Computed values

PBEsol predicts that ScPd5Ge2 (#71) has an electronic density of states near the Fermi level (within about 0.4 eV) of 0.444 states/eV per atom. SG4 gives a neutral S vacancy (V_S) (site 6 of 6) in Mo3SnS6Se2 (#156) (36-atom cell) an electronic density of states near the Fermi level (within about 0.4 eV) of 0.140 states/eV per atom. r2SCAN predicts that neutral Nb on the Pd site (Nb_Pd) (site 5 of 5) in NbPd14Al (#123) (32-atom cell) has an electronic density of states near the Fermi level (within about 0.4 eV) of 0.695 states/eV per atom. r2SCAN+SOC gives N on the B site (N_B) in Pd2B (#58) (1 in 8) an electronic density of states near the Fermi level (within about 0.4 eV) of 0.257 states/eV per atom. r2SCAN+D3(BJ) predicts that Sr3BiO6 (R-3) has an electronic density of states near the Fermi level (within about 0.4 eV) of 0.960 states/eV per atom. HSE06 gives Ta substituting for V in VAgGa (P4/nmm) (1 in 8) an electronic density of states near the Fermi level (within about 0.4 eV) of 0.312 states/eV per atom. HSE06 predicts that Co on the Pt site (Co_Pt) (5-fold site) in GdPt2Si2 (#129) (12.5% Co) has an electronic density of states near the Fermi level (within about 0.4 eV) of 0.387 states/eV per atom, a spin polarisation in the vicinity of the Fermi level of 0.32 %, a net μ_spin per cell of 28.71 Bohr magnetons and a highest spin moment of any atom of 7.125 Bohr magnetons. PBEsol gives ScCu4In (#216) (remark: doubtful) an electronic density of states near the Fermi level (within about 0.4 eV) of 0.222 states/eV per atom.